Calculated properties

La2Pt3PdSn2 [P3m1], (11-20) surface, thickness t = 9.2 Å
functional: hybrid DFT (HSE06)
vacuum work function: 3.68 eV

La3B2N4 [Immm], O substituting for N, 1 in 16
functional: hybrid DFT (HSE06)
electronic DOS in a window of about ±0.4 eV centered on the Fermi energy: 0.110 states/eV per atom

orthorhombic antiperovskite Sr3SiO, (100) surface, thickness t = 3.5 Å
functional: SevenNet-l3i5+D3(BJ) (machine-learned potential)
surface formation energy: 0.69 J m⁻²

In7HgP4As4 [P1], near pair
functional: DFT (r2SCAN)
length of lattice vector a: 8.419 Å
unit-cell edge length b: 8.457 Å
unit-cell edge length c: 12.86 Å
shortest Hg–Hg distance: 3.974 Å

Ta2NbO6 [P42/mnm]
functional: DFT (r2SCAN)
electronic DOS in a window of about ±0.4 eV centered on the Fermi energy: 0.285 states/eV per atom

Mg2Sc2Pt3 [R-3m], (10-11) surface, thickness t = 11.6 Å
functional: MS1
remark: doubtful: it includes the strain energy of another functional's geometry
surface formation energy: 1.54 J m⁻²

Sr2CuAsO [P21/m]
functional: DFT-PBEsol
remark: doubtful
direction-averaged optical dielectric constant: 8.898
static refractive index n(0) averaged over directions: 2.983

Cu2CdSiS4 [Pmn21], W substituting for Cd, 1 in 4
functional: MACE-MPA-0 (machine-learned potential)
energy of substitution: 2.93 eV

HfTiBr6 [P-31m], Se substituting for Br, 16.7% Se
functional: HSEsol
net spin magnetisation per cell: 1 μB
maximum spin magnetic moment on a single atom: 0.773 μB

Pt3S2Te3Se, sheet
functional: AM05
remark: doubtful
electron affinity: 4.45 eV

M-yttrium niobate, Se_Nb defect, 1 in every 4 substituted
functional: TPSS
theoretical energy separation between the highest filled and lowest empty states: 0.811 eV

ZrSi2 (zirconium disilicide) [P21/m]
functional: DFT (r2SCAN)
bulk modulus B: 129 GPa

Ti4Ni3 [R-3], Mn_Ti defect (site 1 of 3), 1 in every 16 substituted
functional: PET-OMat-S (machine-learned potential)
energy of substitution: -1.09 eV

YAgPd6O8 [Pm-3], neutral H interstitial, 32-atom cell
functional: DFT (r2SCAN)
largest host-atom relaxation distance: 0.141 Å

Sr3VN3 [Cmcm]
functional: hybrid DFT (HSE06)
theoretical largest eigenvalue gap in the neighborhood of the Fermi level: 1.788 eV
theoretical energy separation between the highest filled and lowest empty states: 1.788 eV

CdSnS2 [P4/mmm]
functional: SCAN
electronic DOS in a window of about ±0.4 eV centered on the Fermi energy: 0.138 states/eV per atom

ScTaS4 [P2/m], sheet, 1 layer
functional: r2SCAN+D3(BJ)
cleavage energy Ecl: 0.37 J m⁻²

CdGaAsS [R3m], (11-20) surface, thickness t = 8.1 Å
functional: hybrid DFT (HSE06)
theoretical minimum direct band gap: 2.339 eV

HfRh4Ga3 [P4/mmm], Zn_Ga defect (site 2 of 3), 1 in every 12 substituted
functional: PET-OMat-S (machine-learned potential)
energy of substitution: 0.15 eV

HfZn8 [I4/mmm]
functional: DFT (r2SCAN)
length of lattice vector a: 8.290 Å
unit-cell edge length c: 3.918 Å

Co2Ni5Pd [Pm]
functional: DFT-PBEsol
electronic DOS in a window of about ±0.4 eV centered on the Fermi energy: 1.312 states/eV per atom
near-EF spin polarization: -63.67 %
maximum spin magnetic moment on a single atom: 1.736 μB
formation energy referenced to the R-3m phases of CoNi3 and CoPd3: 37.13 meV/atom

NbSnS2Se2 [C2/m]
functional: r2SCAN+rVV10
electronic DOS in a window of about ±0.4 eV centered on the Fermi energy: 0.310 states/eV per atom

Ga2Se2Te [I41md], Bi_Te defect, 1 in every 6 substituted
functional: DFT (LDA)
remark: doubtful
theoretical largest eigenvalue gap in the neighborhood of the Fermi level: 0.670 eV

InGaAl4Se6 [Cm]
functional: MS0
directional harmonic mean hole mass ⟨1/mh*⟩⁻¹: 1.543 m_e

MoVS3Te [P-6m2], W substituting for Mo (next to 6 S), 1 in 6
functional: DFT (r2SCAN)
electronic DOS in a window of about ±0.4 eV centered on the Fermi energy: 0.327 states/eV per atom
near-EF spin polarization: -25.12 %
net spin magnetisation per cell: 5.717 μB
maximum spin magnetic moment on a single atom: 0.975 μB

HfZr2TiN2 [Amm2], (010) surface, thickness t = 7.6 Å
functional: DFT (r2SCAN)
electronic DOS in a window of about ±0.2 eV centered on the Fermi energy: 0.729 states/eV per atom

Zr4PtSi [P4/mcc], (101) surface, thickness t = 8.3 Å
functional: mBEEF
vacuum work function: 3.60 eV

Sc3Pt2Ag3 [P-62m], (10-10) surface, thickness t = 12.5 Å
functional: DFT (r2SCAN)
mean nearest-neighbor separation: 2.721 Å
film thickness measured between the outermost atomic centers: 10.82 Å
shortest interatomic distance: 2.626 Å

Ir5CoAl4 [P4/mmm], (110) surface, thickness t = 6.3 Å
functional: HISS
vacuum work function: 5.02 eV

YScAlN3 [Cm]
functional: MACE-MPA-0 (machine-learned potential)
bulk modulus B: 140 GPa

Au3InGaSb, (100) film, about 8 Å thick (on the ordered crystal's own axes)
functional: DFT (r2SCAN)
electronic DOS in a window of about ±0.2 eV centered on the Fermi energy: 0.450 states/eV per atom

GaP (gallium(III) phosphide) [P42/mnm]
functional: revTPSS
remark: doubtful: it includes the strain energy of another functional's geometry
ΔHf: -0.30 eV/atom
observed: GaP (sphalerite, F-43m): formation enthalpy -24.9 kcal/mol (298 K, from cell with black phosphorus, emf)